[r²SCAN] Nb₂VPd₁₂ (I4/m): formation energy = -0.3 eV per atom